{"formula": "Ti3WMo2B4", "sg": "Amm2", "case": "neutral Mo-on-Ti antisite (12-fold site), 30-atom cell", "xc": "r²SCAN", "density of states within about 0.4 eV of the Fermi energy [states/eV per atom]": 0.323}
{"formula": "VSn3S4Se4", "sg": "P2/m", "xc": "r²SCAN", "density of states within about 0.4 eV of the Fermi energy [states/eV per atom]": 0.269, "spin polarization around the Fermi energy [%]": 48.07, "largest local magnetic moment (spin contribution) [Bohr magnetons]": 1.263}
{"formula": "intermetallic Y2Ir3Ga", "sg": "R-3m, no. 166", "case": "Ge replacing Ga (GeGa), substitution level 1/4", "xc": "mBEEF", "density of states within about 0.4 eV of the Fermi energy [states/eV per atom]": 0.601}
{"formula": "ZrW2MoSe5S3", "sg": "Pm, no. 6", "xc": "r2SCAN+D3(BJ)", "density of states within about 0.4 eV of the Fermi energy [states/eV per atom]": 0.266, "enthalpy of mixing ΔH_mix from the Pmm2 end members ZrW2MoS8 and ZrW2MoSe8 [meV/atom]": 12.58}
{"formula": "intermetallic PdAuSnBi", "sg": "P3m1, no. 156", "case": "neutral Pd vacancy (VPd), supercell of 36 atoms", "xc": "HISS", "density of states within about 0.4 eV of the Fermi energy [states/eV per atom]": 0.350}
{"formula": "intermetallic RuRh2Al3", "sg": "P4/mmm, no. 123", "case": "Zn replacing Al (ZnAl) (8-fold site), substitution level 1/12", "xc": "r2SCAN+rVV10+SOC", "density of states within about 0.4 eV of the Fermi energy [states/eV per atom]": 0.316}
{"formula": "vanadium aluminum carbide V3AlC2", "sg": "P63/mmc, no. 194", "case": "neutral vanadium on the Al site, supercell of 48 atoms", "xc": "PBEsol", "density of states within about 0.4 eV of the Fermi energy [states/eV per atom]": 0.547}
{"formula": "intermetallic HfTaFe4", "sg": "F-43m, no. 216", "case": "Al replacing Fe (AlFe), substitution level 1/16", "xc": "r²SCAN", "density of states within about 0.4 eV of the Fermi energy [states/eV per atom]": 0.639, "spin polarization around the Fermi energy [%]": 7.28, "largest local magnetic moment (spin contribution) [Bohr magnetons]": 2.373}
{"formula": "calcium hafnium nitride CaHf3N4", "sg": "P63/mmc, no. 194", "xc": "MS-B86bl", "density of states within about 0.4 eV of the Fermi energy [states/eV per atom]": 0.235}
{"formula": "cubic ZrAl3", "xc": "N12", "density of states within about 0.4 eV of the Fermi energy [states/eV per atom]": 0.421}
{"formula": "magnesium vanadium nitride Mg4VN4", "sg": "P-43m, no. 215", "xc": "r2SCAN+rVV10", "density of states within about 0.4 eV of the Fermi energy [states/eV per atom]": 0.252, "spin polarization around the Fermi energy [%]": 99.99, "largest local magnetic moment (spin contribution) [Bohr magnetons]": 1.145}
{"formula": "iridium nickel silicide IrNiSi", "sg": "F-43m, no. 216", "case": "Sb replacing Si (SbSi), substitution level 1/8", "xc": "r²SCAN", "density of states within about 0.4 eV of the Fermi energy [states/eV per atom]": 0.380}
{"formula": "Zr3Ti2NbSn2Pb", "sg": "Amm2, no. 38", "xc": "LAK", "density of states within about 0.4 eV of the Fermi energy [states/eV per atom]": 0.597}
{"formula": "MgInAl", "sg": "I4mm", "xc": "LDA", "density of states within about 0.4 eV of the Fermi energy [states/eV per atom]": 0.450}
{"formula": "Nb8AsP7", "sg": "Cmm2", "case": "neutral As-on-Nb antisite (site 2 of 5), 32-atom cell", "xc": "r²SCAN", "density of states within about 0.4 eV of the Fermi energy [states/eV per atom]": 0.337}
{"formula": "full-Heusler NbNi2Sn", "case": "neutral Nb vacancy (VNb), supercell of 32 atoms", "xc": "HISS", "remark": "doubtful", "density of states within about 0.4 eV of the Fermi energy [states/eV per atom]": 0.294}